HfRh$_2$Al$_5$ (space group I4/mmm) | PET-MAD-S 1.6 (machine-learned potential) | G$_{VRH}$: 80.62 GPa | Young's modulus (Voigt–Reuss–Hill average): 199.9 GPa | c$_{11}$: 240.1 GPa | c$_{12}$: 70.96 GPa | c$_{13}$: 79.20 GPa | c$_{33}$: 214.9 GPa
Zr$_4$PdPt$_3$In$_8$ (space group I4/mmm) | PET-OMat-S (machine-learned potential) | G$_{VRH}$: 34.95 GPa | Young's modulus (Voigt–Reuss–Hill average): 94.64 GPa | highest Γ-point phonon frequency of the simulation cell: 182.2 cm-1 | ΔE$_{mix}$ vs. P4/mmm ZrPdIn$_2$ and P4/mmm ZrPtIn$_2$: -3.466 meV per atom | Poisson's ratio (Hill): 0.354 | polycrystalline longitudinal sound velocity: 3.894 km s⁻¹
B5PAs3Sb (space group R3m) | PET-OMat-S (machine-learned potential) | G$_{VRH}$: 109.7 GPa | Young's modulus (Voigt–Reuss–Hill average): 254.3 GPa | c$_{11}$: 275.7 GPa | c$_{12}$: 51.54 GPa | c$_{13}$: 39.87 GPa | c$_{33}$: 303.7 GPa
Li2MgCdAs2 (space group P-4m2) | PET-MAD-S 1.6 (machine-learned potential) | G$_{VRH}$: 37.57 GPa | Young's modulus (Voigt–Reuss–Hill average): 90.60 GPa | c$_{11}$: 103.1 GPa | c$_{12}$: 22.73 GPa | c$_{13}$: 28.15 GPa | c$_{33}$: 97.66 GPa
Ru$_4$Ni$_3$ (space group C2/m) | PET-OMat-S (machine-learned potential) | G$_{VRH}$: 119.7 GPa | Young's modulus (Voigt–Reuss–Hill average): 309.1 GPa | Poisson's ratio (Hill): 0.291 | polycrystalline longitudinal sound velocity: 6.087 km s⁻¹ | transverse elastic wave velocity in the polycrystal: 3.304 km s⁻¹ | Debye temperature from elastic constants: 472.2 K
Y$_3$Pd$_2$Sn$_3$ (space group P$\bar{6}$2m) | MACE-MPA-0 (machine-learned potential) | G$_{VRH}$: 23.74 GPa | Young's modulus (Voigt–Reuss–Hill average): 63.94 GPa | c$_{11}$: 105.8 GPa | c$_{12}$: 51.88 GPa | c$_{13}$: 63.55 GPa | c$_{33}$: 70.21 GPa
CdHgZnS$_3$ (space group C2) | PET-OMAD-S+D3(BJ) (machine-learned potential) | G$_{VRH}$: 26.25 GPa | Young's modulus (Voigt–Reuss–Hill average): 68.88 GPa | Poisson's ratio (Hill): 0.312 | polycrystalline longitudinal sound velocity: 3.764 km s⁻¹ | transverse elastic wave velocity in the polycrystal: 1.968 km s⁻¹ | Debye temperature from elastic constants: 244.1 K
Ca$_2$PtAs$_2$ (space group C2/m) | PET-OMat-S (machine-learned potential) | G$_{VRH}$: 30.21 GPa | Young's modulus (Voigt–Reuss–Hill average): 77.59 GPa | Poisson's ratio (Hill): 0.284 | polycrystalline longitudinal sound velocity: 4.045 km s⁻¹ | transverse elastic wave velocity in the polycrystal: 2.221 km s⁻¹ | Debye temperature from elastic constants: 259.0 K